compound  symmetry  case  functional  remark  ionization potential [eV]
ordered W₀.₅Mo₀.₅SSe  P2/m, monoclinic  isolated sheet, 3 layers thick  HSE06+D3  doubtful  5.82
Mg₂TaN₃ (010)  C2/m, monoclinic  4.6 Å thick  HSE06 hybrid DFT  -  4.81
YHSe2  -  neutral Se vacancy (4-fold site) in a sheet, 32-atom cell  HSEsol  -  4.78
Ba₂AuN (112̄0)  R3m, rhombohedral  6.0 Å thick  PBEsol+D3(BJ)  -  1.86
Zn₂CdTe₃ (100)  Cmc2₁, orthorhombic  19.7 Å thick  DFT (PBEsol)  -  5.21
Ge₃As₂P  C2/m, monoclinic  isolated sheet, number of layers: 1  HSE12s  -  5.90
Sn2HfF8  -  Pb substituting for Sn in a sheet, 1 in 8  DFT (PBEsol)  doubtful  6.38
Li₂PbO₃  -  thin (010)-oriented layer, ca. 14 Å thick, outermost lead exchanged for chromium  r2SCAN meta-GGA  -  6.61
Sc3AuO6  P-1  (100) surface, 9.6 Å film  r²SCAN+D3(BJ)  -  5.91
Li₂PtBr₆  P3̄1m, trigonal  isolated sheet, 2 layers thick  mBEEF  -  7.61
RbNa₂H₃ (010)  Immm, orthorhombic  9.5 Å thick  HSE06 hybrid DFT  -  4.72
NaBTiO4  I-4  (100) surface, 4.9 Å film  r²SCAN+D3(BJ)-ATM  -  5.88
Ga₂Al₅N₇ (100)  C2/m, monoclinic  9.1 Å thick  DFT (PBEsol)  doubtful: the cells may differ in a second way, such as a distortion that only some of them made, so their differences needn't come from the stated change  4.99
ordered Hf₀.₇₅Ti₀.₂₅S₁.₂₅Se₀.₇₅  Cm, monoclinic  isolated sheet, number of layers: 1  DFT-LDA  -  6.07
Sr2PtH6  Cmce  (110) surface, 7.7 Å film  DFT (PBEsol)  -  3.82
BaAlSnH  -  thin (112̄0)-oriented layer, thickness ≈ 11 Å, indices referred to the ordered cell, F substituted for the outermost H  HISS  -  4.17
ZnInPS (112̄0)  R3m, rhombohedral  4.0 Å thick  r²SCAN+D3(BJ)  -  5.91
B₂NP (110)  Pmc2₁, orthorhombic  12.5 Å thick  HSE06 hybrid DFT  -  5.60
Sb₂SeTe₂  P2/m, monoclinic  isolated sheet, 3 layers thick  SG4  -  4.77
In2S3  Cmc21  sheet, 1 layer  rVV10  -  6.89
NaAg₂Cl₃ (100)  I4/mmm, tetragonal  9.7 Å thick  MS1  -  5.40
Sc₂V₂O₇ (010)  C2/m, monoclinic  13.3 Å thick  HISS  doubtful  5.51
Rb₂P₂MnS₆ (010)  P2₁/c, monoclinic  12.2 Å thick  GAM  -  4.47
ordered Sn₀.₅Ge₀.₅In₂Te₄  C2/m, monoclinic  isolated sheet, 2 layers thick  HSE06 hybrid DFT  doubtful: this k-mesh is coarse for a metal  5.24
HfSeTe  P21/m  sheet, 1 layer  r²SCAN+D3(BJ)  -  5.06
LiH2N  C2/c  sheet, 3 layers  HISS  -  5.72
ordered GaP₀.₈Sb₀.₂ (010)  Cm, monoclinic  3.9 Å thick  DFT (PBEsol)  -  5.37
CsAsH  C2/m  (010) surface, 8.5 Å film  DFT (PBEsol)  -  2.61
ordered BaSe₀.₅Te₀.₅ (110)  P4/mmm, tetragonal  13.5 Å thick  HSE06 hybrid DFT  -  4.84
BaTlAs  P3m1  (11-20) surface, 6.9 Å film  MGGAC  -  3.48
TiS₂I₂  C2/m, monoclinic  isolated sheet, 3 layers thick  r²SCAN+SOC  -  5.84
alpha-MgCl₂  R3̄m, rhombohedral  isolated sheet, number of layers: 1  rSCAN  -  8.71